With r²SCAN, we obtain for PbCaSr (space group No. 62) (at T = 600 K) a lattice thermal conductivity (a) of 0.66 W/(m K), a lattice thermal conductivity (b) of 0.75 W/(m K) and a lattice thermal conductivity (c) of 0.66 W/(m K). Calculations on Cu2Ga2Te3S (space group C2) (at 300 K) with r2SCAN+rVV10 yield a lattice thermal conductivity (a) of 8.2 W/(m K), a lattice thermal conductivity (b) of 8.0 W/(m K) and a lattice thermal conductivity (c) of 8.0 W/(m K). With r2SCAN+U, we obtain for ε-Fe2O3 (at T = 300 K) a lattice thermal conductivity (a) of 4.9 W/(m K), a lattice thermal conductivity (b) of 3.7 W/(m K) and a lattice thermal conductivity (c) of 3.1 W/(m K). Experimentally, Fe2O3 (haematite, R-3c) has a thermal conductivity of 12.1 W/(m K) (single crystal, along c, 298 K). Experimentally, Fe2O3 (hematite, R-3c) has a thermal conductivity of 14.7 W/(m K) (in the basal plane, 298 K). With r²SCAN, we obtain for Ca3AlN3 (space group Cmce) (at 300 K) a lattice thermal conductivity of 4.5 W/(m K), an isotopically pure lattice thermal conductivity of 4.5 W/(m K), a lattice thermal conductivity in 100 nm grains of 3.3 W/(m K), a lattice thermal diffusivity of 1.9 mm²/s, an isochoric heat capacity of 2.31 MJ/(m³ K) and a heat capacity weighted anharmonic linewidth percent of frequency of 2.5.